Simulation summary

We ran DFT (PBEsol) on CdCoF₆Li (P-31c) (collinear AFM, moments changing sign from one (0001) plane to the next) and found that its net magnetic moment is 0.00 μB per atom.
We ran DFT (PBEsol) on BaMoS₃ (P6₃/mmc) ((11-20)-plane biaxial strain: -0.8%) and found that its net magnetic moment is 0.25 μB per atom.
We ran DFT (PBE) on NaO₂V (C2/m) (lattice fixed to that of NaCrO₂) and found that its net magnetic moment is 0.00 μB per atom.
When BaCaCr2O6 (P4/mmm) (-3% biaxial strain in the (001) plane) is calculated with DFT (PBEsol) (remark: not the ground state; doubtful), the net magnetic moment is 0.37 μB per atom.